Al₂Se₃S₂ (space group Cm) by HSE => B0 17 GPa
SrPdNiAl₅ (space group Imm2) by GGA-PBEsol => cell volume per atom 17.9 Å³/atom
Pt₂Ni₂CoRu₃ (space group I4mm) by SevenNet-0 (machine-learned potential) (remark: without LO-TO splitting) => ω_max(Γ) 245 1/cm
Rb₂PdPtO₄ (space group C2), C2 site ordering by SevenNet-0 (machine-learned potential) => B0 30 GPa